[linear response in r2SCAN] ScNiCu in Pnma, spin-orbit: if heavy: λ = 0.33